| Formula | Space group | System | Functional | Remark | Result |
|---|---|---|---|---|---|
| IGZO (ZnInGaO4) | R3m | F substitutional on O, Wyckoff 3a site, coordinated by 1 Ga and 3 Zn, mean neighbour distance 1.98 Å | r2SCAN with HSE06 band edges + a hydrogenic model with r2SCAN's band mass | the host's gap may be too narrow; this method missed its lab check | (+1/0) thermodynamic transition level above the valence band edge 3.00 eV; (+1/0) thermodynamic transition level below the conduction band edge 0.03 eV |
| fluorinated monoclinic ZrO2(-111), with 18.0 F per nm² | - | reaction ZrCl* + 3 F* → Zr vacancy + ZrF3Cl(g) at a top Zr atom (originally bonded to already come out onto the surface, 6.4 Å from its site, and has 6 F), in a rebuilt form of the surface, 1.33 nm² cell | HSE06-D3(BJ)//r2SCAN+rVV10 | not checked against measurements; the surface has many rebuilt forms, and lower ones may exist; the surface is metastable, as it has a lower form | desorption energy of the volatile etch product 2.46 eV |
| a free-standing (100) film of 6 cation layers cut from antipolar orthorhombic (Pbca) HfO2 | - | indexed on a 10.0 × 5.2 × 5.0 Å cell, with 2 × (O replaced by 2 F) on each face per 26 Å² cell | PBEsol on r2SCAN+rVV10 geometries | not checked against measurements | surface energy (mean of both faces, relative to the crystal and free HF and H2O at 0 K) -0.89 J/m^2; energy with respect to the bulk monoclinic (P21/c) phase and isolated HF and H2O molecules at 0 K -199.7 meV per cation; E(parent bulk) − E(monoclinic P21/c bulk) 42.3 meV per cation; reaction energy ΔE_r of the pristine film with HF, releasing H2O, per O replaced by 2 F (negative if favourable) -2.325 eV; abs. face-to-face vacuum-level offset 0.00 eV |
| amorphous In-Zn oxide (In:Zn = 1:3) | - | Zn atom (with a share of the trapped electrons; neighbours O at 1.92 and 1.94 Å; nearest metal Zn at 2.39 Å; 1.74 Å from the defect) at an O vacancy holding one H (charge -1; as H on metal; the missing O was bonded to 1 In and 3 Zn; nearest metals Zn at 1.5 Å, Zn at 1.7 Å, Zn at 1.8 Å, Zn at 2.6 Å and Zn at 2.9 Å) | HSE06 on r2SCAN geometries | such values missed their lab check; a learned potential made the glass; metals trap two of the electrons, and in HSE06 such forms are almost never as stable as charge +1 | electric quadrupole interaction constant C_Q(⁶⁷Zn) 45.6 MHz; quadrupolar asymmetry parameter η_Q 0.28 |
| a single Au adatom at a B step (with a triangular microfacet) of Cu(111) | - | - | transition-state theory on RPBE with r2SCAN+rVV10's prefactor | the same calculation in r2SCAN+rVV10 missed its lab check on barriers | rate constant k(25 °C) per path for descent of the step by hopping 7.4e+06 s⁻¹; rate constant k(100 °C) per path for descent of the step by hopping 8.3e+07 s⁻¹; rate constant k(250 °C) per path for descent of the step by hopping 1.3e+09 s⁻¹; rate constant k(400 °C) per path for descent of the step by hopping 6.1e+09 s⁻¹ |
| sublimation Ga2(C4H7O2)2(Et)4(s) → Ga2(C4H7O2)2(Et)4(g) (C4H7O2 has SMILES CC(=O)C(C)[O-]) | - | molecular crystal, P-1, Z = 2 per primitive cell, hypothetical packing taken from the Al analogue, ordered model of a disordered structure | r2SCAN+rVV10//rev-vdW-DF2 | the same calculation in rev-vdW-DF2 missed its lab check on differences between like compounds | electronic sublimation energy (no vibrational corrections) 138.1 kJ mol⁻¹; Δ_subH at 298 K (approximated by static Δ_subE − 2RT) 133.2 kJ mol⁻¹ |
| oxygen vacancy (V_O) in the vicinity of the Al2O3/Al0.25Ga0.75N(0001) interface | - | Ga-face (0001) Al0.25Ga0.75N/amorphous Al2O3 interface 1, 0.8 Å on the a-Al2O3 side, bonded to 2 Al + 1 Ga | HSE06 hybrid DFT | one site in one model | net spin moment of the cell at charge 0 0.00 Bohr magnetons; closest Al···Ga approach across the vacancy at charge state 0 2.61 Å |
| gas-phase dissociation c-Si6H12 → H11Si6 (SMILES [SiH]1[SiH2][SiH2][SiH2][SiH2][SiH2]1) + H | - | parent molecule: cyclohexasilane | B2GP-PLYP-D3(BJ)//ωB97X-D3(BJ) | not checked against measurements | BDE(0 K) 3.51 eV |